First-principles data

A P antisite on the Ga site (P(Ga)) in zinc-blende GaP (charge +2, atom: P with 4 P at 2.24 Å, part of the defect) was studied in r2SCAN ΔSCF (remark: such values missed their lab check, which had only other elements), where its P 2p BE shift due to initial-state effects, relative to the perfect lattice equals 3.63 eV.